DFT results

When Pr2USe5 (Pnma) is calculated with r²SCAN+rVV10, the U–Se nearest-neighbor distance is 2.79 angstrom and the Pr–Se nearest-neighbor distance is 3.04 angstrom.
We ran r²SCAN+U+rVV10 on MnAg$_{2}$RbCl$_{8}$ (#2) and found that its ΔH$_{f}$ is -1.03 eV atom⁻¹.
We ran r²SCAN+U+rVV10 shifted to the HSE06 gap on Cr$_{2}$RbCl$_{6}$ (#162) and found that its calculated E$_{onset}$ − E$_{g}$ is 0.01 eV, its photon energy hν at the 10 per micron onset of direct absorption is 0.61 eV, its α at 589 nm (direct transitions only) is 0.00 per μm and its ideal solar cell efficiency for a 0.5 μm thick absorber with direct absorption only is 5.2 %.
We ran hybrid DFT (HSE06) on NaLiLu2F8 (Cmcm) and found that its calculated E$_{g}$^dir is 9.54 eV, its calculated E$_{gap}$ with SO coupling is 9.48 eV and its calculated minimum direct band gap with spin-orbit coupling is 9.48 eV.
When Au$_{2}$Pd$_{5}$Sc (#55) is calculated with DFT (r2SCAN) (remark: metallic, and in good metals electrons carry most of the heat), the B/G is 2.85, the P-wave velocity V$_{P}$ is 4.39 km s⁻¹, the transverse speed of sound is 2.14 km s⁻¹, the Debye sound velocity v$_{D}$ is 2.41 km s⁻¹, the Θ$_{D}$ is 285 K and the minimum phonon thermal conductivity is 0.76 W/mK.
When FeCoCuF$_{6}$ (#102) is calculated with r²SCAN+U, the number of electrons in occupied 3d states per Cu atom is 9.2, the DOS-weighted average of E − E$_{VBM}$ over occupied Cu 3d states is -2.38 eV, the number of electrons in occupied 3d states per Co atom is 7.1, the DOS-weighted average of E − E$_{VBM}$ over occupied Co 3d states is -3.41 eV, the number of electrons in occupied 3d states per Fe atom is 6.0 and the DOS-weighted average of E − E$_{VBM}$ over occupied Fe 3d states is -3.90 eV.
We ran DFT (r2SCAN) on Sr4GaSn (C2/c) and found that its PDOS(E$_{F}$) of strontium 4d orbitals per eV per atom of Sr is 0.28, its PDOS(E$_{F}$) of gallium 4s orbitals per eV per atom of Ga is 0.025, its PDOS(E$_{F}$) of gallium 4p orbitals per eV per atom of Ga is 0.37, its PDOS(E$_{F}$) of tin 5s orbitals per eV per atom of Sn is 0.018 and its PDOS(E$_{F}$) of tin 5p orbitals per eV per atom of Sn is 0.12.
When CaYAl (P63/mmc) is calculated with DFT (r2SCAN), the reflectance at a wavelength of 450 nm is 44 %, the reflectance at a wavelength of 550 nm is 53 %, the reflectance at a wavelength of 633 nm is 59 % and the reflectance at a wavelength of 650 nm is 59 %.